DFT results

Within DFT-HSE06, CsBaCl3 [Pnma] is found to have a theoretical band gap of 6.51 eV. Within DFT-r2SCAN, orthorhombic FeRuO4 [Cmmm] is found to have a theoretical band gap of 0.00 eV.